crystal & symmetry & case & method & average nearest-neighbor distance around Zr (CN = 6) [Å] & average nearest-neighbor distance around Hf (CN = 6) [Å] \\
\hline
monoclinic Cs1 Hf1 La1 O6 Zr1 & #8 & 1 + 1 superlattice & PBE & 2.122 & 2.114 \\